Computed values

At the r2SCAN meta-GGA level, a (10$\bar{1}$0) slab of Fe$_{6}$Ga [#166] shows a specific surface energy of 2.40 J m⁻².
At the r2SCAN meta-GGA level, a (010) slab of CsLaCdTe$_{3}$ [#63] shows a specific surface energy of 0.18 J m⁻².
According to r2SCAN meta-GGA, a (331) slab of Co$_{2}$TaGa [#225] has a specific surface energy of 2.77 J m⁻².
According to r2SCAN meta-GGA, a (101) slab of KBaPS$_{4}$ [#62] has a specific surface energy of 0.22 J m⁻².
According to r2SCAN meta-GGA, a (001) slab of Th$_{2}$Si$_{3}$ [#44] has a specific surface energy of 0.98 J m⁻².
At the r2SCAN meta-GGA level, a (11$\bar{1}$) slab of Ag$_{2}$In$_{2}$GeS$_{6}$ [#9] (remark: may be polar) shows a specific surface energy of 0.38 J m⁻².
According to r2SCAN meta-GGA, a (20$\bar{1}$) slab of K$_{2}$TiS$_{3}$ [#15] has a specific surface energy of 0.23 J m⁻².
At the r2SCAN meta-GGA level, a (112) slab of Cu$_{2}$MgGeTe$_{4}$ [#121] (remark: may be polar) shows a specific surface energy of 0.40 J m⁻².
According to r2SCAN+rVV10, the (111) surface of LiMgAuSn [F-43m] has a specific surface energy of 0.73 J m⁻².
At the r2SCAN+rVV10 level, a (111) slab of chalcopyrite copper gallium telluride (remark: may be polar) shows a specific surface energy of 0.61 J m⁻².
According to r2SCAN meta-GGA, the (100) surface of AgAlGeTe4 [I-4] has a specific surface energy of 0.36 J m⁻².
According to r2SCAN+rVV10, a (210) slab of CaPbTe$_{2}$ [#123] has a specific surface energy of 0.49 J m⁻².
According to r2SCAN meta-GGA, a (001) slab of Nd$_{2}$ThSi$_{4}$ [#71] has a specific surface energy of 0.89 J m⁻².
At the r2SCAN meta-GGA level, a (110) slab of Ba$_{6}$ZrS$_{8}$ [#225] shows a specific surface energy of 0.70 J m⁻².
At the r2SCAN+rVV10 level, a (101) slab of Fe(C$_{4}$H$_{8}$O$_{2}$)Cl$_{2}$·2H$_{2}$O [#14] shows a specific surface energy of 0.25 J m⁻².
At the r2SCAN+U level, a (010) slab of Mg$_{3}$Ni$_{3}$MnO$_{8}$ [#12] shows a specific surface energy of 1.16 J m⁻².
According to r2SCAN meta-GGA, a (112) slab of AgAu$_{7}$Al$_{2}$ [#139] has a specific surface energy of 0.88 J m⁻².
According to r2SCAN+rVV10, a (011) slab of C$_{13}$H$_{7}$NF$_{4}$ [#2] has a specific surface energy of 0.11 J m⁻².
According to r2SCAN meta-GGA, a (110) slab of aluminum arsenate [#82] (remark: may be polar) has a specific surface energy of 1.39 J m⁻².
According to r2SCAN meta-GGA, a (11$\bar{2}$2) slab of Zr$_{5}$AgBi$_{3}$ [#193] has a specific surface energy of 1.23 J m⁻².
At the r2SCAN meta-GGA level, the (31-3) surface of Al3BN4 [Cm] shows a specific surface energy of 1.86 J m⁻².
At the r2SCAN meta-GGA level, the (111) surface of Cu2MnAl Heusler alloy [Fm-3m] shows a specific surface energy of 1.83 J m⁻².
At the r2SCAN meta-GGA level, the (310) surface of Mg3ZnO4 [Pm-3m] shows a specific surface energy of 1.48 J m⁻².
At the r2SCAN meta-GGA level, a (110) slab of normal spinel magnesium aluminate shows a specific surface energy of 2.06 J m⁻². Measurements on MgAl2O4 (spinel, Fd-3m) find a mean surface energy of 1.8 J/m² (surface enthalpy, average over faces, derived indirectly, oxide melt solution calorimetry).